First-principles data

When Cu2GaSr [R-3m] is calculated with PBEsol + Boltzmann transport (remark: the same calculation in r2SCAN missed its lab check), the electron mean free path in the a direction at 295 K, as the ρλ product over the electron-phonon resistivity is 9.46 nm, the c-axis electron mean free path at 295 K, ρλ/ρph is 5.38 nm, the current-weighted electron MFP along a at 295 K is 10.1 nm and the current-weighted electron mean free path along the c axis at 295 K is 7.04 nm.
When Sn on Si's site next to a vacancy of O in alpha-quartz SiO2 [P3221] (charge -1, spin 1/2, about C1 symmetry, nucleus: Si with 3 O at 1.63 to 1.64 Å, 2.7 Å from the atom with the most spin) is calculated with DD-PBE0 on HSE06 geometries (remark: the isotropic part lacks core polarization), the ²⁹Si isotropic hyperfine coupling constant is -822 MHz and the ²⁹Si anisotropic hyperfine parameter b (with A∥ = a + 2b) is -32.0 MHz.
We ran DFT (r2SCAN) on a neutral Ir vacancy in IrO2 [P42/mnm] (Ir chemical potential set to that of the pure element) (remark: not checked against measurements) and found that its formation enthalpy is 3.89 eV.
We ran r2SCAN+rVV10 on wurtzite AlN with Er on 33.3% of the cation sites (stress-free, one quasi-random Al32Er16N48 cell, single domain) and found that its electronic (clamped-ion) part of the piezoelectric coefficient e33 is -0.51 C/m2, its internal-strain term of e33 is 2.60 C/m2 and its clamped-ion C33 is 364 GPa.
We ran B2GP-PLYP-D3(BJ)//ωB97X-D3(BJ) on dissociative electron attachment to gas-phase InCl2Br yielding Br⁻ and InCl2 (remark: not checked against measurements) and found that its Eth (thermochemical, 0 K) is -0.08 eV.
We ran r2SCAN-D4//ωB97X-D3(BJ) on the gas-phase dissociative electron attachment e⁻ + Rh(MeCp)(C2H4) → Rh(C2H4)⁻ + MeCp (remark: not checked against measurements) and found that its Eth (thermochemical, 0 K) is 2.61 eV.
We ran ωB97M-V//ωB97X-D3(BJ) on the gas-phase electron-impact dissociative ionization e + AlFCl → AlCl⁺ + F + 2e (remark: not checked against measurements) and found that its Eth (thermochemical, 0 K) is 13.71 eV.
We ran r2SCAN-D4/SMD//B3LYP-D4 with 12 explicit outer waters on the substitution of C2H4N4 for H2O in aqueous [Zn(H2O)6]²⁺ to form [Zn(C2H4N4)(H2O)5]²⁺ (ligand, in any protonation state: 3-amino-1,2,4-triazole) (remark: the same calculation in ωB97M-V/SMD missed its lab check; the method's mean absolute error on like measurements is 1.9 log units) and found that its log₁₀ K_bind (25 °C) is 3.2.
When (CH3)3CN on Si-terminated t-MoSi2(112) (lateral cell area: 1.65 nm²) is calculated with r2SCAN+rVV10//rev-vdW-DF2 (remark: not checked against measurements; the surface itself rearranges; at best metastable in rev-vdW-DF2; a forced packing, past saturation), the Ē_f per adsorbate (θ = 4.8 nm⁻², zero of energy: CH4(g), NH3(g), H2(g)) is 3.46 eV.
We ran rev-vdW-DF2//r2SCAN+rVV10 on atomic N adsorbed on fluorinated rutile SnO2(110), with 4.7 terminal F and 4.7 bridging F per nm² (surface coverage 0.78 /nm²) (remark: not checked against measurements; depends on the slab's thickness; at best metastable, as a reacted form is lower in r2SCAN+rVV10) and found that its adsorbate binding energy Eb (more negative = stronger binding) is -0.09 eV and its adsorption energy using one-half the total energy of free N2 as the zero is 5.07 eV.
We ran RPBE//rev-vdW-DF2 on the reaction of Rh(CH2CHCH2)3 vapor with 9 equiv of NH3 gas yielding solid rhodium, 9 equiv of HCN gas and 33/2 equiv of H2 gas (remark: this method missed its lab check, putting depositions too far uphill) and found that its electronic reaction energy ΔEr is 17.31 eV, its ΔrG at 200 °C, pi = 1 bar for every gas is 3.86 eV, its ΔrG at 300 °C, pi = 1 bar for every gas is 1.82 eV and its ΔrG at 400 °C, pi = 1 bar for every gas is -0.25 eV.
When the cyclo[C(CC)CHCHC(CH2)CHCH] surface species on ruthenium (0001) is calculated with rev-vdW-DF2, the nearest surface Ru distance from adsorbate C is 2.01 angstrom and the d_max(C-C) within the adsorbate is 1.48 angstrom.